Computed values

With GGA-PBEsol, we obtain for W on Al's site in B2 NiAl (Pm-3m) (remark: not checked against measurements) a triply degenerate eigenvalue of the elastic dipole tensor (> 0 for dilatation of the crystal) of 5.0 eV.

With DD-r2SCAN, we obtain for Zn at the Ga position (Zn_Ga) in zincblende GaP (ground-state configuration in each charge state) (remark: not checked against measurements) an isotropic elastic dipole in charge state -1 with the Fermi level at the VBM (positive for lattice expansion) of -0.4 eV.

With GGA-PBEsol, we obtain for a substitutional Ag dopant (Ag_Nb) in bcc Nb (remark: this method missed its lab check) a triply degenerate eigenvalue of the elastic dipole tensor (> 0 for dilatation of the crystal) of -1.2 eV.

With RPBE, we obtain for a substitutional Pd dopant (Pd_Al) in Al (#225) (remark: the same calculation in PBEsol missed its lab check) a triply degenerate eigenvalue of the elastic dipole tensor (> 0 for dilatation of the crystal) of -2.4 eV.

Calculations on Hg on C's site in C (Fd-3m) (in its lowest form at each charge) with HSE yield an isotropic elastic dipole in charge state +1 with the Fermi level at the VBM (positive for lattice expansion) of 47.4 eV.

With HSE, we obtain for Li on In's site in zinc-blende InP (F-43m) (in its lowest form at each charge) an isotropic elastic dipole in charge state -2 with the Fermi level at the VBM (positive for lattice expansion) of -3.5 eV.

Calculations on interstitial F in diamond cubic Si (Fd-3m) (in the lowest form on its migration path) with r²SCAN (remark: this method missed its lab check) yield an isotropic elastic dipole in charge state -1 with the Fermi level at the VBM (positive for lattice expansion) of 3.5 eV.

Calculations on N at the C position (N_C) in B1 TaC with RPBE (remark: not checked against measurements) yield a triply degenerate eigenvalue of the elastic dipole tensor (> 0 for dilatation of the crystal) of -0.7 eV.

With RPBE, we obtain for Cl at the N position (Cl_N) in rocksalt ZrN (#225) (remark: not checked against measurements) a triply degenerate eigenvalue of the elastic dipole tensor (> 0 for dilatation of the crystal) of 18.6 eV.

With r²SCAN, we obtain for a substitutional Ir dopant (Ir_Cu) in fcc Cu (remark: the same calculation in PBEsol missed its lab check) a triply degenerate eigenvalue of the elastic dipole tensor (> 0 for dilatation of the crystal) of 3.9 eV.

With GGA-PBEsol, we obtain for interstitial Li in CaF2 (Fm-3m) (in the lowest form on its migration path) (remark: not checked against measurements) an isotropic elastic dipole in charge state +1 with the Fermi level at the VBM (positive for lattice expansion) of 2.4 eV.

With r²SCAN, we obtain for O on N's site in rock-salt TiN (Fm-3m) (remark: not checked against measurements) a triply degenerate eigenvalue of the elastic dipole tensor (> 0 for dilatation of the crystal) of 1.7 eV.